Within PBE+D3(BJ), mercury antimonide (Hg3Sb2) in P-3m1 is found to have a calculated band gap of 0.00 eV.